Simulation summary

formula; case; theory; net Bader charge of the rhodium atom in the ground state [e]; Bader charge on Rh in the core-hole state, including the charge of the hole [e]
adsorbate-free Rh(111); "surface Rh atom (bonded to 9 Rh, and to O of the adsorbate; 0.1 Å above the adsorbate-free surface's top heavy atom) beside intact adsorbed EtCOOH, adsorbed at an areal density of 1.01/nm²"; r2SCAN on r2SCAN+rVV10 geometries; 0.14; 0.01